Simulation summary

intermetallic Mn3Ga (Pmm2), 4 GPa
functional: PET-OMat-S (machine-learned potential)
relative enthalpy ΔH vs. the P63/mmc polymorph: 51.13 meV per atom